{"formula": "F1 N1 Sr2", "sg": "R-3m", "xc": "r²SCAN shifted to the HSE06 gap", "computed onset–gap separation (E_onset − E_gap) [eV]": 0.13, "energy at which direct absorption first reaches 10 per micrometre [eV]": 3.06, "direct optical absorption coefficient α at λ = 589 nm [per μm]": 0.00, "ideal PCE at 0.5 μm absorber thickness (direct transitions only) [%]": 7.9}
{"formula": "Cl6 Np1 Se4", "sg": "P-1", "xc": "r²SCAN+rVV10 shifted to the HSE06 gap", "computed onset–gap separation (E_onset − E_gap) [eV]": 0.05, "energy at which direct absorption first reaches 10 per micrometre [eV]": 2.05, "direct optical absorption coefficient α at λ = 589 nm [per μm]": 9.3, "ideal PCE at 0.5 μm absorber thickness (direct transitions only) [%]": 13.9}
{"formula": "As1 Bi1 Mg2 Rb2", "sg": "P4mm", "xc": "r²SCAN shifted to the HSE06 gap with spin–orbit coupling", "computed onset–gap separation (E_onset − E_gap) [eV]": 0.40, "energy at which direct absorption first reaches 10 per micrometre [eV]": 2.27, "direct optical absorption coefficient α at λ = 589 nm [per μm]": 6.1, "ideal PCE at 0.5 μm absorber thickness (direct transitions only) [%]": 19.0}
{"formula": "Cl8 H2 K1 V1", "sg": "P-1", "xc": "r²SCAN+rVV10 shifted to the HSE06 gap", "computed onset–gap separation (E_onset − E_gap) [eV]": 0.01, "energy at which direct absorption first reaches 10 per micrometre [eV]": 2.02, "direct optical absorption coefficient α at λ = 589 nm [per μm]": 22, "ideal PCE at 0.5 μm absorber thickness (direct transitions only) [%]": 23.9}
{"formula": "Ag3 Br4 H1", "sg": "P2_1", "xc": "r²SCAN+rVV10 shifted to the HSE06 gap", "computed onset–gap separation (E_onset − E_gap) [eV]": 0.45, "energy at which direct absorption first reaches 10 per micrometre [eV]": 4.06, "direct optical absorption coefficient α at λ = 589 nm [per μm]": 0.00, "ideal PCE at 0.5 μm absorber thickness (direct transitions only) [%]": 7.5}
{"formula": "Cs1 K2 O4 Rh1", "sg": "I-42m", "xc": "r²SCAN shifted to the HSE06 gap", "computed onset–gap separation (E_onset − E_gap) [eV]": 0.04, "energy at which direct absorption first reaches 10 per micrometre [eV]": 2.61, "direct optical absorption coefficient α at λ = 589 nm [per μm]": 0.00, "ideal PCE at 0.5 μm absorber thickness (direct transitions only) [%]": 10.2}
{"formula": "F5 O1 Ti2", "sg": "P3_221", "xc": "r²SCAN+U shifted to the HSE06 gap", "computed onset–gap separation (E_onset − E_gap) [eV]": 0.28, "energy at which direct absorption first reaches 10 per micrometre [eV]": 1.72, "direct optical absorption coefficient α at λ = 589 nm [per μm]": 44, "ideal PCE at 0.5 μm absorber thickness (direct transitions only) [%]": 23.3}
{"formula": "Cu2 Mg1 S2 Se2 Si1", "sg": "Fmm2", "xc": "r²SCAN shifted to the HSE06 gap", "computed onset–gap separation (E_onset − E_gap) [eV]": 0.10, "energy at which direct absorption first reaches 10 per micrometre [eV]": 3.42, "direct optical absorption coefficient α at λ = 589 nm [per μm]": 0.00, "ideal PCE at 0.5 μm absorber thickness (direct transitions only) [%]": 11.4}
{"formula": "Ac1 Cd1 O1 Sb1", "sg": "P4/nmm", "xc": "r²SCAN shifted to the HSE06 gap", "computed onset–gap separation (E_onset − E_gap) [eV]": 0.75, "energy at which direct absorption first reaches 10 per micrometre [eV]": 2.60, "direct optical absorption coefficient α at λ = 589 nm [per μm]": 1.6, "ideal PCE at 0.5 μm absorber thickness (direct transitions only) [%]": 12.6}
{"formula": "Al2 Sr1 Te4", "sg": "P4/nbm", "xc": "r²SCAN+rVV10 shifted to the HSE06 gap", "computed onset–gap separation (E_onset − E_gap) [eV]": 0.89, "energy at which direct absorption first reaches 10 per micrometre [eV]": 3.40, "direct optical absorption coefficient α at λ = 589 nm [per μm]": 0.00, "ideal PCE at 0.5 μm absorber thickness (direct transitions only) [%]": 4.1}
{"formula": "Br1 Np1 O1", "sg": "R-3m", "xc": "r²SCAN+rVV10 shifted to the HSE06 gap", "computed onset–gap separation (E_onset − E_gap) [eV]": 0.11, "energy at which direct absorption first reaches 10 per micrometre [eV]": 2.44, "direct optical absorption coefficient α at λ = 589 nm [per μm]": 0.00, "ideal PCE at 0.5 μm absorber thickness (direct transitions only) [%]": 14.8}
{"formula": "Ga1 Se2", "sg": "P-1", "xc": "r²SCAN+rVV10 shifted to the HSE06 gap", "computed onset–gap separation (E_onset − E_gap) [eV]": 0.10, "energy at which direct absorption first reaches 10 per micrometre [eV]": 3.24, "direct optical absorption coefficient α at λ = 589 nm [per μm]": 1.4, "ideal PCE at 0.5 μm absorber thickness (direct transitions only) [%]": 24.7}
{"formula": "K2Ni(CO3)(PO4)", "sg": "P21/m", "xc": "r²SCAN+U shifted to the HSE06 gap", "computed onset–gap separation (E_onset − E_gap) [eV]": 0.02, "energy at which direct absorption first reaches 10 per micrometre [eV]": 2.19, "direct optical absorption coefficient α at λ = 589 nm [per μm]": 1.8, "ideal PCE at 0.5 μm absorber thickness (direct transitions only) [%]": 27.2}
{"formula": "Ba1 P10", "sg": "Cmc2_1", "xc": "r²SCAN shifted to the HSE06 gap", "computed onset–gap separation (E_onset − E_gap) [eV]": 0.11, "energy at which direct absorption first reaches 10 per micrometre [eV]": 2.64, "direct optical absorption coefficient α at λ = 589 nm [per μm]": 2.8, "ideal PCE at 0.5 μm absorber thickness (direct transitions only) [%]": 20.2}
{"formula": "RbPHSe3", "sg": "C2/m", "xc": "r²SCAN+rVV10 shifted to the HSE06 gap", "computed onset–gap separation (E_onset − E_gap) [eV]": 0.55, "energy at which direct absorption first reaches 10 per micrometre [eV]": 3.23, "direct optical absorption coefficient α at λ = 589 nm [per μm]": 0.025, "ideal PCE at 0.5 μm absorber thickness (direct transitions only) [%]": 10.4}
{"formula": "Al1 As4 Na3 Sr3", "sg": "P6_3mc", "xc": "r²SCAN+rVV10 shifted to the HSE06 gap", "computed onset–gap separation (E_onset − E_gap) [eV]": 0.22, "energy at which direct absorption first reaches 10 per micrometre [eV]": 2.67, "direct optical absorption coefficient α at λ = 589 nm [per μm]": 2.6, "ideal PCE at 0.5 μm absorber thickness (direct transitions only) [%]": 26.3}
{"formula": "C14H10O2N2Br2", "sg": "P-1", "xc": "r²SCAN+rVV10 shifted to the HSE06 gap", "computed onset–gap separation (E_onset − E_gap) [eV]": 0.23, "energy at which direct absorption first reaches 10 per micrometre [eV]": 2.80, "direct optical absorption coefficient α at λ = 589 nm [per μm]": 0.00, "ideal PCE at 0.5 μm absorber thickness (direct transitions only) [%]": 6.6}
{"formula": "Ca2 Fe2 Li1 N3", "sg": "C2/c", "xc": "r²SCAN shifted to the HSE06 gap", "computed onset–gap separation (E_onset − E_gap) [eV]": 0.27, "energy at which direct absorption first reaches 10 per micrometre [eV]": 2.13, "direct optical absorption coefficient α at λ = 589 nm [per μm]": 9.3, "ideal PCE at 0.5 μm absorber thickness (direct transitions only) [%]": 23.4}
{"formula": "Ga2 N4 Sr3", "sg": "C2/c", "xc": "r²SCAN shifted to the HSE06 gap", "computed onset–gap separation (E_onset − E_gap) [eV]": 0.11, "energy at which direct absorption first reaches 10 per micrometre [eV]": 3.69, "direct optical absorption coefficient α at λ = 589 nm [per μm]": 0.00, "ideal PCE at 0.5 μm absorber thickness (direct transitions only) [%]": 6.4}
{"formula": "Dy1 K2 Pm1 Se4", "sg": "P2/m", "xc": "r²SCAN+rVV10 shifted to the HSE06 gap", "remark": "4f levels left out", "computed onset–gap separation (E_onset − E_gap) [eV]": 0.67, "energy at which direct absorption first reaches 10 per micrometre [eV]": 3.46, "direct optical absorption coefficient α at λ = 589 nm [per μm]": 0.00, "ideal PCE at 0.5 μm absorber thickness (direct transitions only) [%]": 2.3}
{"formula": "MnTaWO6", "sg": "P42nm", "xc": "r²SCAN+U shifted to the HSE06 gap", "computed onset–gap separation (E_onset − E_gap) [eV]": 0.06, "energy at which direct absorption first reaches 10 per micrometre [eV]": 2.23, "direct optical absorption coefficient α at λ = 589 nm [per μm]": 4.2, "ideal PCE at 0.5 μm absorber thickness (direct transitions only) [%]": 25.7}
{"formula": "K1 Na1 P2 Pt1", "sg": "Cmcm", "xc": "r²SCAN shifted to the HSE06 gap", "computed onset–gap separation (E_onset − E_gap) [eV]": 0.29, "energy at which direct absorption first reaches 10 per micrometre [eV]": 1.36, "direct optical absorption coefficient α at λ = 589 nm [per μm]": 16, "ideal PCE at 0.5 μm absorber thickness (direct transitions only) [%]": 20.6}
{"formula": "Ac1 Br1 Te1", "sg": "Pnma", "xc": "r²SCAN+rVV10 shifted to the HSE06 gap", "computed onset–gap separation (E_onset − E_gap) [eV]": 0.83, "energy at which direct absorption first reaches 10 per micrometre [eV]": 3.54, "direct optical absorption coefficient α at λ = 589 nm [per μm]": 0.083, "ideal PCE at 0.5 μm absorber thickness (direct transitions only) [%]": 9.0}
{"formula": "Br2 Cd1 Cl1 Tl1", "sg": "P4/mmm", "xc": "r²SCAN+rVV10 shifted to the HSE06 gap", "computed onset–gap separation (E_onset − E_gap) [eV]": 0.90, "energy at which direct absorption first reaches 10 per micrometre [eV]": 4.95, "direct optical absorption coefficient α at λ = 589 nm [per μm]": 0.00, "ideal PCE at 0.5 μm absorber thickness (direct transitions only) [%]": 1.7}